First-principles data

m-HfO₂, Mo at the Hf position (Mo_Hf), net magnetization 2 μB (q = -2), 1 μB (q = -3); HISS (remark: one charge is never the lowest (negative U); one charge would lose its carrier to a band; the host also self-traps holes; such values missed their lab check); FWHM at 0 K of the luminescence from hole capture by a centre of charge -3: 0.48 eV